tetragonal Ba3Mo2O7 [I4/mmm, tetragonal] by r2SCAN+rVV10 -> density ρ 6.76 g/cm3, formation energy ΔEcp relative to the most competing phases -3 meV atom⁻¹, cohesive energy (E_coh) 5.97 eV atom⁻¹
monoclinic Au2O3Zn2 [C2/m, monoclinic] by DFT-r2SCAN -> density ρ 10.13 g/cm3, formation energy ΔEcp relative to the most competing phases 56 meV atom⁻¹, cohesive energy (E_coh) 3.54 eV atom⁻¹, DOS at EF 0.07 per eV per atom
tetragonal Sn5Te4 [P4/nmm, tetragonal] by r2SCAN+rVV10 -> density ρ 6.51 g/cm3, formation energy ΔEcp relative to the most competing phases 21 meV atom⁻¹, cohesive energy (E_coh) 3.27 eV atom⁻¹, DOS at EF 0.12 per eV per atom
rhombohedral Al2LaO6Pr [R32, rhombohedral] by DFT-r2SCAN -> density ρ 6.59 g/cm3, formation energy ΔEcp relative to the most competing phases 1 meV atom⁻¹
monoclinic Au5PPt4 [C2/m, monoclinic] by DFT-r2SCAN -> density ρ 18.09 g/cm3, formation energy ΔEcp relative to the most competing phases 16 meV atom⁻¹, cohesive energy (E_coh) 4.46 eV atom⁻¹, DOS at EF 0.36 per eV per atom
monoclinic LaN6NbTa2 [C2/m, monoclinic], no spin by DFT-r2SCAN -> density ρ 8.43 g/cm3, cohesive energy (E_coh) 6.82 eV atom⁻¹
monoclinic ordered Mg0.25Hg0.75O [C2, monoclinic] by r2SCAN+rVV10 -> density ρ 10.16 g/cm3, formation energy ΔEcp relative to the most competing phases 49 meV atom⁻¹, cohesive energy (E_coh) 2.97 eV atom⁻¹
triclinic Al4Fe16Ge3O32 [P1, triclinic] by DFT-r2SCAN -> density ρ 5.03 g/cm3, formation energy ΔEcp relative to the most competing phases 50 meV atom⁻¹, cohesive energy (E_coh) 5.38 eV atom⁻¹
monoclinic O7RuV2 [C2/c, monoclinic] by r2SCAN+rVV10 -> density ρ 5.19 g/cm3, formation energy ΔEcp relative to the most competing phases 24 meV atom⁻¹, cohesive energy (E_coh) 5.75 eV atom⁻¹
SmPtGeBr7 [P21/m] by r2SCAN+rVV10 -> density ρ 5.19 g/cm3, formation energy ΔEcp relative to the most competing phases 46 meV atom⁻¹
monoclinic Ge2La2Mn2N [C2/m, monoclinic] by DFT-r2SCAN -> density ρ 6.61 g/cm3, formation energy ΔEcp relative to the most competing phases -5 meV atom⁻¹, cohesive energy (E_coh) 4.75 eV atom⁻¹, DOS at EF 0.23 per eV per atom
monoclinic cupric metaphosphate [C2/c, monoclinic] by DFT-r2SCAN -> density ρ 3.42 g/cm3, formation energy ΔEcp relative to the most competing phases -27 meV atom⁻¹, cohesive energy (E_coh) 5.05 eV atom⁻¹